Calculated properties

When tetragonal AgAuIn<sub>4</sub> (P4/mmm) is calculated with PET-OMAD-S (machine-learned potential), the energy of mixing ΔE<sub>mix</sub> (reference states: AuIn<sub>2</sub> and AgIn<sub>2</sub>, both in space group Fm-3m) is 1.943 meV atom⁻¹.